* Hf4PdPtNi2Si4 in Pm, #6: r2SCAN-L mean electron mass 0.86 m_e
* HfZr3Se8 in R-3m, #166, free-standing 2D crystal, 3L: HSE06+D3 mean electron mass 0.34 m_e
* B4P3As in I-42m, #121: GFN1-xTB (tight binding) (remark: doubtful) mean electron mass 0.45 m_e
* Hf3TiS4Se4 in Pm, #6, free-standing 2D crystal, 2L: r2SCAN+D3(BJ) (remark: doubtful) mean electron mass 0.53 m_e